Calculated properties

Mg2FeF6 (P42/mnm, #136), at a temperature of 300 K by r2SCAN+U -> cubic force at classical thermal amplitudes (% of harmonic) 20, four-phonon percentage of the total scattering rate of heat-carrying phonons 10, percentage of lattice thermal conductivity from wave-like tunnelling 7
beta-gallium(II) selenide, at a temperature of 300 K by r2SCAN+rVV10 -> cubic force at classical thermal amplitudes (% of harmonic) 17, four-phonon percentage of the total scattering rate of heat-carrying phonons 11, percentage of lattice thermal conductivity from wave-like tunnelling 0.00
Cu2MgSiTeSe3 (Cm, #8), at a temperature of 300 K by r2SCAN -> cubic force at classical thermal amplitudes (% of harmonic) 21, four-phonon percentage of the total scattering rate of heat-carrying phonons 14, percentage of lattice thermal conductivity from wave-like tunnelling 2
ScIn(AsO4)2 (I-4m2, #119), at a temperature of 300 K by r2SCAN -> cubic force at classical thermal amplitudes (% of harmonic) 14, four-phonon percentage of the total scattering rate of heat-carrying phonons 6, percentage of lattice thermal conductivity from wave-like tunnelling 6